Task: estimate the rev-vdW-DF2//r²SCAN+rVV10 result for tris(dimethylamino)(methyl)silane adsorbed on amorphous Si<sub>3</sub>N<sub>4</sub>, surface groups: 4.3 NH<sub>2</sub>/nm² + 4.3 NH/nm² (1.16 nm² periodic slab model) (remark: not checked against measurements; one patch of a glass that a learned potential made; the slab has a lower form).
Answer: ΔE<sub>ads</sub> for the molecularly adsorbed state (negative = stable) -0.70 eV